Task: estimate the RPBE result for atomic F adsorbed on bare TaC(100) (coverage 0.78 per nm²) (remark: the same calculation in r2SCAN+rVV10 missed its lab check).
Answer: adsorption energy, negative when adsorption is favourable -5.08 eV and binding energy relative to ½ F<sub>2</sub> (negative = more stable than ½ F<sub>2</sub>) -4.10 eV

Q: What does r2SCAN+rVV10//rev-vdW-DF2 give for the reaction Ru(acac)(CO)* → Ru(acac)* + CO* on Ru(10-15) (acac: acetylacetonate) (remark: this method puts whole depositions too far uphill)?
A: The Δ<sub>r</sub>E for separately adsorbed species is -0.19 eV.

Q: What does r2SCAN meta-GGA give for interstitial H near the interface of SiO2 on Si(110) (0.0 Å into the Si from interface 2, bonded to 1 O at charge +1, bonded to 1 Si at charge -1) (remark: one site in one model; shallow levels aren't counted; its depth differs with its charge)?
A: The equilibrium trap charge state with E<sub>F</sub> at E<sub>v</sub> of Si is 1 e and the defect charge state with the Fermi level at the Si conduction band edge is -1 e.

Q: What does ωB97M(2)//PBE0-D3(BJ) give for the gas-phase reaction CH3CH(CH3)CHC(CH3)CH3 → CH3C(CH3)CC(CH3)CH3 + H2 (remark: not checked against measurements)?
A: The ΔH_298K of reaction is 161.6 kJ mol⁻¹.

Task: estimate the PBE0-D3(BJ)//ωB97X-D3(BJ) result for the gas-phase formation of WO(SiH<sub>3</sub>)F<sub>3</sub> and HF from WOF<sub>4</sub> and SiH<sub>4</sub> by silylation (remark: not checked against measurements).
Answer: 298 K reaction enthalpy 116.9 kJ mol⁻¹

Q: What does LAK on r2SCAN geometries give for an O atom (neighbours In at 2.07 Å (which has 6 O), In at 2.07 Å (4 O), In at 2.17 Å (6 O); 3.09 Å from the defect) at an O vacancy (charge +1; the missing O was bonded to 1 In, 1 Ga and 2 Zn; nearest metals Ga at 1.9 Å, In at 2.2 Å, Zn at 2.4 Å, Zn at 2.6 Å and Ga at 3.4 Å) in melt-quenched amorphous InGaZnO<sub>4</sub> (quench rate 270 K/ps) (remark: not checked against measurements; a learned potential made the glass; this form is never the stable one in HSE06)?
A: The ¹⁷O isotropic hyperfine coupling constant is -38.3 MHz, the smallest-magnitude principal value of the ¹⁷O hyperfine tensor is -29.1 MHz, the principal value of A(¹⁷O) with the second-largest magnitude is -29.7 MHz and the principal value of A(¹⁷O) with the largest magnitude is -55.9 MHz.

Q: What does HSE06 hybrid DFT give for Ru replacing Hf (RuHf) in monoclinic hafnium dioxide (P2<sub>1</sub>/c) (charge -3, spin 1/2, about C1 symmetry, nucleus: Hf with 7 O at 2.07 to 2.33 Å and 1 Ru at 2.67 Å, 2.67 Å from the atom with the most spin) (remark: hardly checked against measurements for such a metal; this charge is never the stable one; the isotropic part lacks core polarization)?
A: The ¹⁷⁷Hf HFC principal value A<sub>ii</sub> (lowest in magnitude) is -3.47 MHz, the ¹⁷⁷Hf A-tensor eigenvalue of intermediate magnitude is -4.07 MHz and the largest-magnitude principal value of the ¹⁷⁷Hf hyperfine tensor is -4.95 MHz.

Task: estimate the r2SCAN on r2SCAN+rVV10 geometries result for a vacuum-separated Hf<sub>0.5</sub>Zr<sub>0.5</sub>O<sub>2</sub> (-111) slab containing 5 cation layers and constructed from the monoclinic structure (space group P21/c) (Hf and Zr in alternate planes, with 5 H2O taken up on each face per 44 Å² cell) (remark: not checked against measurements).
Answer: E<sub>rel</sub> w.r.t. monoclinic P21/c bulk and H<sub>2</sub>O(g) at 0 K -185.2 meV per cation

Q: What does B3LYP-D4/C-PCM with no outer waters give for the aqueous [TaO(NH<sub>3</sub>)(OH)<sub>3</sub>(H<sub>2</sub>O)] complex (distorted octahedral, singlet)?
A: The highest harmonic vibrational frequency is 3836 1/cm.

Q: What does rev-vdW-DF2//r2SCAN+rVV10 give for the etch step HBr(g) → Br (on 1 Ti) + H (on 1 O) (HBr splitting its H-Br bond, starting over Ti and O) on fluorinated anatase TiO2(001), with 4.7 terminal F per nm² (1.28 nm² cell) (remark: not checked against measurements; a higher saddle may lie on the way; the saddle covers only a later part of the step; the saddle covers only part of the step)?
A: The reverse activation barrier, E<sub>a</sub>,rev is 0.63 eV.

Q: What does ωB97M-V//ωB97X-D3(BJ) give for the gas-phase dissociation Zr(NEtMe)4⁺ → Zr(NEtMe)3⁺ (rearranged) + NEtMe (remark: not checked against measurements)?
A: The 0 K dissociation energy is 1.90 eV.

Task: estimate the HSE06 hybrid DFT result for As on Ga's site in zinc-blende GaAs (F-43m) (charge +1, spin 1/2, about Td symmetry, nucleus: Ga with 4 As at 2.44 to 2.47 Å, 2.47 Å from the atom with the most spin, mean of 12 alike) (remark: the isotropic part lacks core polarization).
Answer: gallium-69 contact hyperfine constant -12.4 MHz and anisotropic part (A∥ − a<sub>iso</sub>)/2 of the ⁶⁹Ga hyperfine interaction 0.66 MHz

Task: estimate the ωB97M-V//ωB97X-D3(BJ) result for gaseous Ru(acac)(CO) (name: (acetylacetonato)(carbonyl)ruthenium) (remark: not checked against measurements; a ground state's spin is unsure).
Answer: adiabatic electron affinity EA_ad 1.11 eV

Task: estimate the rev-vdW-DF2//r2SCAN+rVV10 result for the reaction AsH3(g) → AsH2* + H* (dissociative adsorption) at two bonded surface atoms (bare Ge and bare Ge) on hydrogen-passivated silicon (110) surface outside the reaction site (1.25 nm² cell) (remark: r2SCAN+rVV10 missed its lab check on barriers).
Answer: activation barrier relative to the adsorbed state 0.64 eV, apparent activation energy (TS relative to the separated reactants) 0.10 eV and barrier for the reverse reaction 1.69 eV

Task: estimate the detailed balance with unit sticking on rev-vdW-DF2 result for CH<sub>3</sub>NCH<sub>2</sub> adsorbed on the N/Ti-terminated TiN(100) surface (remark: this method missed its lab check on binding energies).
Answer: lg(k<sub>des</sub>/s⁻¹) at T = 200 °C 6.4, lg(k<sub>des</sub>/s⁻¹) at T = 300 °C 8.1 and lg(k<sub>des</sub>/s⁻¹) at T = 400 °C 9.3

Task: estimate the LAK on r2SCAN geometries result for an In atom (with a share of the trapped electrons; neighbours O at 2.11, 2.14, 2.14 and 2.60 Å; nearest metal In at 2.75 Å; 3.91 Å from the defect) at an O vacancy holding one H (charge -1; as H on metal; the missing O was bonded to 4 Ga; nearest metals Ga at 1.7 Å, Ga at 2.0 Å, Ga at 2.2 Å, Ga at 2.2 Å and Ga at 3.3 Å) in a-In-Ga-O (cation ratio In:Ga = 1:2) (remark: such values missed their lab check, which had only other elements; a learned potential made the glass; it may ionize in a larger cell; metals trap two of the electrons, and in HSE06 such forms are almost never as stable as charge +1).
Answer: ¹¹⁵In quadrupole coupling C_Q (eQV_zz/h) -225 MHz and EFG asymmetry parameter η 0.65

Q: What does HSE06 on r2SCAN geometries give for Ag interstitial migration in hexagonal TaN (tantalum(III) nitride) (P-6m2) (remark: not checked against measurements; a lower, disordered structure isn't counted; a hybrid on so coarse a k-mesh is unreliable in a metal)?
A: The in-plane migration barrier, (001) plane is 1.76 eV.

Q: What does rev-vdW-DF2//r2SCAN+rVV10 give for hydroxyl-terminated monoclinic-phase ZrO<sub>2</sub>(-111) carrying 4.5 bridging OH groups per nm², after 3.0 OH groups per nm² were each replaced by one Br (1.33 nm² cell)?
A: The change in the vacuum level from the unmodified surface, with potentials aligned deep in the slab is 1.16 eV.

Q: What does HSE06 ΔSCF give for an O atom (bonded to 2 Si at 1.63 Å with an angle of 130°; 5.9 Å into the amorphous SiO2 from the interface) in a stack of amorphous SiO<sub>2</sub> capped with amorphous ZrO<sub>2</sub> (remark: atoms' shifts narrowly missed their lab check; one small model of the interface; includes this model's interface dipole)?
A: The O 1s CLS vs. mean BE inside a-ZrO<sub>2</sub> is 2.03 eV.

Q: What does r2SCAN meta-GGA give for polar orthorhombic (Pca21) Hf0.5Zr0.5O2 with Ba on 3.12% of the cation sites and compensating vacancies on 1.56% of the O sites (stress-free, one quasi-random Zr16Hf15BaO63 cell, uniform polarization reversal with the polar and spacer layers swapping roles) (remark: the same calculation in r2SCAN+rVV10 missed its lab check; real films switch at far lower fields)?
A: The ideal coercive field from the steepest point of the switching energy profile, forward is 11.5 MV/cm and the ideal coercive field from the steepest point of the switching energy profile, backward is 10.5 MV/cm.

Task: estimate the binary-encounter-Bethe (BEB) theory on Hartree-Fock orbitals with an ωB97M-V threshold result for gaseous SiFCl3 (name: trichlorofluorosilane) (remark: not checked against measurements).
Answer: total electron impact ionisation cross-section at 15 eV 0.683 Å², total electron impact ionisation cross-section at 20 eV 3.20 Å², total electron impact ionisation cross-section at 30 eV 7.13 Å², total electron impact ionisation cross-section at 50 eV 10.6 Å², total electron impact ionisation cross-section at 70 eV 11.5 Å² and total electron impact ionisation cross-section at 100 eV 11.3 Å²

Task: estimate the ωB97M-V//r2SCAN+rVV10 result for bis(cyclopentadienyl)ruthenium adsorbed on a full inhibitor layer of acetic acid (bound by AcOH + OH* → C2H3O2* + H2O; 3.4 per nm²) on amorphous SiO2 with 4.1 OH per nm² (1.45 nm² cell) (remark: not checked against measurements; one patch of a glass that a learned potential made; the slab has a lower form).
Answer: energy of molecular adsorption, with negative values meaning bound -0.75 eV

Task: estimate the r2SCAN meta-GGA result for an O atom (bonded to 1 Ga and 3 Zn; 3.49 Å from the defect) at interstitial H (charge -1; as a hydroxyl; nearest metals Ga at 2.5 Å, Ga at 2.6 Å, Ga at 2.6 Å, Ga at 2.6 Å and In at 2.6 Å) in amorphous indium gallium zinc oxide with an atomic ratio of In:Ga:Zn = 1:2:1 (remark: such values missed their lab check; a learned potential made the glass; metals trap two of the electrons, and in HSE06 such forms are almost never as stable as charge +1).
Answer: oxygen-17 quadrupolar coupling C_Q 2.11 MHz and EFG asymmetry parameter η 0.79

Task: estimate the harmonic transition-state theory on optB88-vdW//rev-vdW-DF2 result for the surface reaction PF<sub>2</sub>O_ads → PF<sub>2</sub>_ads + O_ads on single-crystal Rh(211) (remark: the same calculation in rev-vdW-DF2 missed its lab check on barriers).
Answer: log10 k<sub>f</sub>(200 °C) in s⁻¹ 2.9, log10 k<sub>f</sub>(300 °C) in s⁻¹ 4.6, log10 k<sub>f</sub>(400 °C) in s⁻¹ 5.8 and log10 of the reverse rate coefficient in s⁻¹ per surface site at 300 °C, for unit coverages of the reacting species 7.1